First-principles data

HSE06 run on orthorhombic In2Sr3P4 [Pnnm], La_Sr, 2a position with (x, y, z) = (0, 0, 0) finished: ε(0/+) − E_v = 1.32 eV, donor ionization energy (0/+) = 0.01 eV
r²SCAN+rVV10 with HSE06 band edges run on tetragonal CdCuAgSiTe4 [I-4], V_Cu finished: acceptor ionization energy (-/0) = 0.04 eV, E_c − ε(-/0) = 1.13 eV
r²SCAN with HSE06 band edges run on orthorhombic copper cadmium germanium selenide, Sb_Ge finished: ε(0/+) − E_v = 0.64 eV, donor ionization energy (0/+) = 0.29 eV
r²SCAN run on monoclinic hafnia, La_Hf–Li_i complex (remark: some electrons of La_Hf–Li_i(-1) may be the host's own) finished: acceptor ionization energy (-/0) = 4.76 eV
r²SCAN with HSE06 band edges run on GaAlN2 [I-42d], interstitial N (remark: further charges may be stable) finished: acceptor ionization energy (-/0) = 3.21 eV, E_c − ε(-/0) = 1.02 eV
DD-RSH-CAM run on monoclinic AuGeAs [C2], H_i finished: ε(0/+) − E_v = 0.26 eV, donor ionization energy (0/+) = 0.00 eV
r²SCAN with HSE06 band edges run on Cu6As4S9 [P1], Ge on As's site, site 1a at 0.26 0.75 1.0 finished: acceptor ionization energy (-/0) = 0.04 eV, E_c − ε(-/0) = 1.07 eV
DD-RSH-CAM run on orthorhombic Ca7LiGe3H3 [Pnma], V_H, multiplicity 4, Wyckoff letter c, fractional position 0.25, 0.25, 0.04 finished: ε(0/+) − E_v = 0.57 eV, donor ionization energy (0/+) = 0.67 eV, acceptor ionization energy (-/0) = 1.16 eV, E_c − ε(-/0) = 0.08 eV
HSE06 run on monoclinic ordered AgAlTe0.5S1.5 [C2], V_Ag (remark: further charges may be stable) finished: acceptor ionization energy (-/0) = 0.33 eV, E_c − ε(-/0) = 2.27 eV
r²SCAN+rVV10 with HSE06 band edges run on tetragonal ordered CdTe0.25Se0.25S0.5 [I-42m], Fe_Cd finished: ε(0/+) − E_v = 0.75 eV, donor ionization energy (0/+) = 0.84 eV
HSE06 run on low quartz (silica), Al_Si–Ga_Si complex (remark: the host may rearrange around Al_Si–Ga_Si(+1)) finished: ε(0/+) − E_v = 0.35 eV, donor ionization energy (0/+) = 7.44 eV
HSE06 run on tetragonal AlInMgTe4 [I-4], Sc_Mg finished: ε(0/+) − E_v = 1.70 eV, donor ionization energy (0/+) = 0.48 eV, acceptor ionization energy (-/0) = 1.91 eV, E_c − ε(-/0) = 0.27 eV